Crystal	Space group	Functional	Effective mass of electrons [m_e]
Mg₃MnCl₈	R3̄m, no. 166	r2SCAN+U+rVV10	6.20
Ca₂TiTaO₆	P2₁/m, no. 11	r2SCAN+U	0.91
RbPuSnSe₃	P2₁/m, no. 11	r2SCAN+rVV10	7.00
Rb₂TbHoTe₄	P2/m, no. 10	r2SCAN+rVV10	0.49